DFT results

Calculations on CrOs3 (Pmmn, no. 59) with HSE12s+SOC yield a density of states within about 0.2 eV of the Fermi level of 0.664 states/eV per atom.

Calculations on ZnGeH6 (R-3, no. 148) with LDA yield a density of states within about 0.2 eV of the Fermi level of 0.120 states/eV per atom.

Calculations on ordered PbGe0.75Sn0.25 (Amm2, no. 38) (at 1 gigapascals) with LDA yield a density of states within about 0.2 eV of the Fermi level of 0.229 states/eV per atom.

Calculations on URuSn5 (P4/mmm, no. 123) with HSEsol yield a density of states within about 0.2 eV of the Fermi level of 0.442 states/eV per atom, a spin polarisation near the Fermi level of 25.84 % and a largest spin moment on one atom of 2.248 μB.

Calculations on Sr2NiTaO6 (Fm-3m) with TASK yield a density of states within about 0.2 eV of the Fermi level of 0.135 states/eV per atom, a spin polarisation near the Fermi level of 99.81 % and a largest spin moment on one atom of 1.001 μB.

Calculations on Ti2Zr2O (P4/mmm) with WC yield a density of states within about 0.2 eV of the Fermi level of 1.119 states/eV per atom.

With GGA-PBEsol, we obtain for Fe5Co4Mn (P4/mmm) a density of states within about 0.2 eV of the Fermi level of 0.902 states/eV per atom, a spin polarisation near the Fermi level of -24.03 % and a largest spin moment on one atom of 2.708 μB.

With GGA-PBEsol, we obtain for ordered MnP0.25As0.75 (Pm, no. 6) (uniaxially strained by +2.4% along [001]) a density of states within about 0.2 eV of the Fermi level of 0.548 states/eV per atom, a spin polarisation near the Fermi level of -53.05 %, a largest spin moment on one atom of 1.648 μB, an energy relative to the unstrained cell of 4.988 meV/atom and a uniaxial stress, positive in tension of 5.043 GPa.